At the r²SCAN level, an O atom (bonded to 1 Ga and 2 Zn; 2.54 Å from the defect) at interstitial H (charge -1; as H on metal; nearest metals Zn at 1.7 Å, Zn at 1.7 Å, Ga at 2.2 Å, In at 2.8 Å and In at 3.0 Å) in a-InGaZnO4 (remark: not checked against measurements; a learned potential made the glass; usually not the lowest form at this charge; without the cell's charged background, about 0.2 eV higher per unit of positive charge; with the core hole its sign may differ) shows an initial-state contribution to the O 1s binding energy shift from the average over O atoms in the defect-free film of -0.74 eV and an initial-state O 1s core-level binding energy shift relative to the same atom in the defect-free structure of -0.39 eV.